Calculated properties

Task: estimate the optB88-vdW//rev-vdW-DF2 result for the reaction Al(CH3)2(Cp)* → Al(CH3)2* + (Cp)* on Al/Co-terminated CoAl(110) (remark: the same calculation in rev-vdW-DF2 missed its lab check; an adsorbate's ring lies on the surface, and has nearly left its metal; a lower path, on which other bonds change too, may exist; further bonds break past the saddle).
Answer: E_TS − E_IS, with the adsorbed reactant as initial state 0.18 eV

Q: What does r2SCAN+rVV10//rev-vdW-DF2 give for the reaction CH3C(CH3)CH3* → CH3C(CH2)CH3* + H* on Al/Ru-terminated RuAl(110) (remark: the same calculation in rev-vdW-DF2 missed its lab check; the slab's lower magnetic state isn't used)?
A: The E_TS − E_IS, with the adsorbed reactant as initial state is 0.01 eV.

Task: estimate the optB88-vdW//rev-vdW-DF2 result for Ta(CH₃OH)(CH₃O)₃(NH₂)(ads) → Ta(CH₃O)₃(NH₂)(ads) + CH₃OH(ads) on ε-TaN(101̄1) (N termination) (remark: the same calculation in rev-vdW-DF2 missed its lab check).
Answer: E_TS − E_IS, with the adsorbed reactant as initial state 0.42 eV

Q: What does rev-vdW-DF2 give for the reaction Mo(N(CH3)2)4* → Mo(CH3NCH2)(N(CH3)2)3* + H* on Mo(321) precovered with 6.6 CO per nm² (1.67 nm² cell) (remark: this method missed its lab check on clean surfaces' barriers; the layer rearranges into a higher form than its reference, and a lower one may exist)?
A: The E_TS − E_IS, with the adsorbed reactant as initial state is 0.50 eV.

Q: What does optB88-vdW//rev-vdW-DF2 give for the reaction Al(EtCp)(CH3)* → Al(CH3)* + (EtCp)* on Al-terminated Ni2Al3(10-11) (remark: the same calculation in rev-vdW-DF2 missed its lab check; an adsorbate's ring lies on the surface, and has nearly left its metal)?
A: The E_TS − E_IS, with the adsorbed reactant as initial state is 0.08 eV.

Task: estimate the rev-vdW-DF2 result for CH₃N(C)CHCNC* → CH₃N(C)CHC* + CN* on Co(0001) (remark: this method missed its lab check).
Answer: E_TS − E_IS, with the adsorbed reactant as initial state 0.48 eV

Q: What does r2SCAN+rVV10//rev-vdW-DF2 give for the surface reaction Ni(CH₃N(CH₃)CH₂CHN(CH₃)CH₃)Cl₂(ads) → NiCl₂(ads) + CH₃N(CH₃)CH₂CHN(CH₃)CH₃(ads) on NiAl(110) with mixed Al/Ni termination (remark: the same calculation in rev-vdW-DF2 missed its lab check)?
A: The E_TS − E_IS, with the adsorbed reactant as initial state is 0.52 eV.

Q: What does optB88-vdW//rev-vdW-DF2 give for SiH₃CH₃(ads) → CH₃(ads) + SiH₃(ads) on NiSi(010) (Ni–Si termination, axis order b < a < c) (remark: the same calculation in rev-vdW-DF2 missed its lab check)?
A: The E_TS − E_IS, with the adsorbed reactant as initial state is 1.03 eV and the E_TS relative to the gas-phase reactant is 0.24 eV.

Q: What does rev-vdW-DF2 give for the reaction ScCp3* → Sc(cyclo[CCHCHCHCH])Cp2* + H* on Al/Sc-terminated Al3Sc(111) precovered with 2.5 (Cp) per nm² (2.03 nm² surface supercell) (remark: this method missed its lab check on clean surfaces' barriers; the surface itself rearranges; an adsorbed state may be short-lived; only an estimate, as no saddle converged)?
A: The E_TS − E_IS, with the adsorbed reactant as initial state is 0.91 eV.

Q: What does r2SCAN+rVV10//rev-vdW-DF2 give for the reaction Si3H8* → SiH3SiHSiH3* + H* on Si-terminated IrSi(011) (axes b < a < c) precovered with 4.4 PF3 per nm² (1.57 nm² surface supercell) (remark: the same calculation in rev-vdW-DF2 missed its lab check on clean surfaces' barriers)?
A: The E_TS − E_IS, with the adsorbed reactant as initial state is 0.92 eV and the E_TS relative to the gas-phase reactant is 0.50 eV.

Task: estimate the optB88-vdW//rev-vdW-DF2 result for the elementary reaction Si₂Cl₆* → SiCl₂SiCl₃* + Cl* on the Si-terminated (111) surface of C54-phase TiSi₂ at a preadsorbed I coverage of 5.1 nm⁻² (1.36 nm² surface supercell) (remark: the same calculation in rev-vdW-DF2 missed its lab check on clean surfaces' barriers; the layer rearranges into a higher form than its reference, and a lower one may exist; only an estimate, as no saddle converged).
Answer: E_TS − E_IS, with the adsorbed reactant as initial state 2.31 eV and E_TS relative to the gas-phase reactant 1.63 eV

Q: What does RPBE//rev-vdW-DF2 give for Cl transfer to the surface (SiCl₄* → SiCl₃* + Cl*) on the Si-terminated (112) slab of tetragonal WSi₂ with a preadsorbed N layer of 7.2 atoms nm⁻² (1.24 nm² surface supercell) (remark: the surface itself rearranges; the barrier may be too high, as the path starts above the reactants' lowest state; the saddle has no imaginary mode on a rigid slab; the layer rearranges into a higher form than its reference, and a lower one may exist; the reactant is unbound in this method, so this means little)?
A: The E_TS − E_IS, with the adsorbed reactant as initial state is 1.68 eV.

Task: estimate the RPBE//rev-vdW-DF2 result for the surface reaction cyclo[CH(SiH₂)CHCHCHCH]* -> cyclo[CH(SiH)CHCHCHCH]* + H* on the (110) face of tetragonal MoSi₂, Mo/Si-terminated.
Answer: E_TS − E_IS, with the adsorbed reactant as initial state 0.26 eV

Task: estimate the optB88-vdW//rev-vdW-DF2 result for the reaction RhO(chd)* → Rh(chd)* + O* on Rh(100) (chd: 1,3-cyclohexadiene) (remark: the same calculation in rev-vdW-DF2 missed its lab check).
Answer: E_TS − E_IS, with the adsorbed reactant as initial state 0.21 eV

Task: estimate the RPBE//rev-vdW-DF2 result for the reaction SiHCl3* → SiCl3* + H* on Co/Si-terminated CoSi(100) precovered with 0.6 iPr-dad per nm² (1.56 nm² cell, iPr-dad: 1,4-diisopropyl-1,4-diazabutadiene).
Answer: E_TS − E_IS, with the adsorbed reactant as initial state 0.27 eV and E_TS relative to the gas-phase reactant -0.32 eV

Q: What does RPBE//rev-vdW-DF2 give for Si₂H₆* splitting into 2 SiH₃* on Si-terminated Mo₃Si(110) precovered with 7.4 Br per nm² (1.35 nm² surface supercell) (remark: the saddle has no imaginary mode on a rigid slab; the layer rearranges into a higher form than its reference, and a lower one may exist; the saddle is mainly another motion than the bond's breaking; the reactant is unbound in this method, so this means little)?
A: The E_TS − E_IS, with the adsorbed reactant as initial state is 4.58 eV.

Task: estimate the optB88-vdW//rev-vdW-DF2 result for the step Al(CH₃)₂Cl₂* → Al(CH₃)Cl₂* + CH₃* on the (001) surface of η2-CuAl (b < c < a) with Al/Cu termination (remark: the same calculation in rev-vdW-DF2 missed its lab check).
Answer: E_TS − E_IS, with the adsorbed reactant as initial state 0.46 eV

Task: estimate the r2SCAN+rVV10//rev-vdW-DF2 result for the reaction cyclo[C(CO)CCHCHCH]* → cyclo[CCCHCHCH]* + CO* on Pt(111) (remark: the same calculation in rev-vdW-DF2 missed its lab check).
Answer: E_TS − E_IS, with the adsorbed reactant as initial state 0.99 eV

Q: What does RPBE//rev-vdW-DF2 give for the reaction CNH2* → NH2* + C* on Sc/Si-terminated ScSi(010) (axes c < a < b)?
A: The E_TS − E_IS, with the adsorbed reactant as initial state is 0.76 eV.

Q: What does rev-vdW-DF2 give for the surface reaction CH₃CH(CH₃)OH_ads → CH₃C(CH₃)OH_ads + H_ads on Ir(111) with 7.8 × 10¹⁴ cm⁻² of preadsorbed CO (1.03 nm² surface supercell) (remark: this method missed its lab check on clean surfaces' barriers; the layer rearranges into a higher form than its reference, and a lower one may exist; the barrier may be too high, as the path starts above the reactants' lowest state; the barrier may be too low, as DFT didn't follow the whole path)?
A: The E_TS − E_IS, with the adsorbed reactant as initial state is 0.69 eV.

Task: estimate the RPBE//rev-vdW-DF2 result for the elementary step Zr(C₂H₄)Br₃* → ZrBr₃* + C₂H₄* on the Al-terminated D0₂₃-ZrAl₃(110) slab.
Answer: E_TS − E_IS, with the adsorbed reactant as initial state 0.66 eV

Q: What does optB88-vdW//rev-vdW-DF2 give for the elementary step Cu(CH₃C(CH₂)CH₃)* → Cu* + CH₃C(CH₂)CH₃* on θ-CuAl₂(101) with Al/Cu termination (remark: the same calculation in rev-vdW-DF2 missed its lab check)?
A: The E_TS − E_IS, with the adsorbed reactant as initial state is 0.54 eV.

Q: What does optB88-vdW//rev-vdW-DF2 give for TaI₅(a) → TaI₄(a) + I(a) on Al-terminated Al₃Ta(110) predosed to a coverage of 17.2 H atoms/nm² (1.4 nm² surface supercell) (remark: the same calculation in rev-vdW-DF2 missed its lab check on clean surfaces' barriers; the surface itself rearranges; it may split as it lands; the search may have missed a lower arrangement of the layer; may include a further rebuilding of the surface)?
A: The E_TS − E_IS, with the adsorbed reactant as initial state is 0.04 eV.

Task: estimate the r2SCAN+rVV10//rev-vdW-DF2 result for the reaction Hf(N(CH3)2)3(NH2)(Cp)* → Hf(HN(CH3)2)(N(CH3)2)2Cp(NH)* on Hf/N-terminated HfN(100) (remark: the same calculation in rev-vdW-DF2 missed its lab check; a much lower path may exist).
Answer: E_TS − E_IS, with the adsorbed reactant as initial state 2.08 eV

Task: estimate the RPBE//rev-vdW-DF2 result for SiH₄* → SiH₃* + H* on TaSi₂(101̄2), Si-terminated, 3.9 N(CH₃)₂ nm⁻² precoverage (1.53 nm² surface supercell) (remark: the layer rearranges into a higher form than its reference, and a lower one may exist; the reactant is unbound in this method, so this means little).
Answer: E_TS − E_IS, with the adsorbed reactant as initial state 0.06 eV

Q: What does RPBE//rev-vdW-DF2 give for the reaction SiH3CH3* → CH3* + SiH3* on Si-terminated Mo5Si3(110) (remark: it probably has a faster way to split)?
A: The E_TS − E_IS, with the adsorbed reactant as initial state is 1.95 eV and the E_TS relative to the gas-phase reactant is 1.45 eV.

Q: What does optB88-vdW//rev-vdW-DF2 give for the dissociation of adsorbed HCl into adsorbed Cl and H on the Si-terminated NbSi₂(101̄2) surface precovered with 3.9 SiCl per nm² (1.53 nm² surface supercell) (remark: the same calculation in rev-vdW-DF2 missed its lab check on clean surfaces' barriers)?
A: The E_TS − E_IS, with the adsorbed reactant as initial state is 0.30 eV, the E_a,rev (from separately adsorbed products) is 1.10 eV and the E_TS relative to the gas-phase reactant is -0.04 eV.

Task: estimate the r2SCAN+rVV10//rev-vdW-DF2 result for NiCl₂(ads) → NiCl(ads) + Cl(ads) on NiSi₂(111) (Si termination, Si precoverage 15.6 nm⁻²) (1.15 nm² surface supercell) (remark: the same calculation in rev-vdW-DF2 missed its lab check on clean surfaces' barriers; an adsorbed state may be short-lived; it may split as it lands).
Answer: E_TS − E_IS, with the adsorbed reactant as initial state 0.04 eV

Task: estimate the RPBE//rev-vdW-DF2 result for the reaction Ru(cyclo[C(CHCH3)CHCHCHCH])(dmpd)* → Ru(dmpd)* + cyclo[C(CHCH3)CHCHCHCH]* on Ru(0001) (dmpd: 2,4-dimethylpentadienyl) (remark: an adsorbate's ring lies on the surface, and has nearly left its metal).
Answer: E_TS − E_IS, with the adsorbed reactant as initial state 0.44 eV

Task: estimate the RPBE//rev-vdW-DF2 result for Mo(NH₂)(HI)I₃* → Mo(NH₂)I₃* + HI* on the Mo/N-terminated β-Mo₂N(001) surface (remark: the program warned about an electronic state; only an estimate, as no saddle converged).
Answer: E_TS − E_IS, with the adsorbed reactant as initial state 0.06 eV

Q: What does RPBE//rev-vdW-DF2 give for the reaction Pt(CH3)3(Cp)* → Pt(cyclo[CCHCHCHCH])(CH3)3* + H* on Si-terminated PtSi(011) (axes b < a < c) precovered with 5.7 Cl per nm² (1.58 nm² surface supercell) (remark: the surface itself rearranges; the layer rearranges into a higher form than its reference, and a lower one may exist; the reactant is unbound in this method, so this means little)?
A: The E_TS − E_IS, with the adsorbed reactant as initial state is 2.52 eV.

Task: estimate the r2SCAN+rVV10//rev-vdW-DF2 result for the reaction H2* → 2 H* on Al/Rh-terminated RhAl(110) precovered with 13.8 H per nm² (1.01 nm² cell) (remark: the same calculation in rev-vdW-DF2 missed its lab check on clean surfaces' barriers; getting through the layer probably has a higher barrier; the top lies below the separated reactants or products).
Answer: E_TS − E_IS, with the adsorbed reactant as initial state -0.05 eV, E_a,rev (from separately adsorbed products) 0.23 eV and E_TS relative to the gas-phase reactant -0.11 eV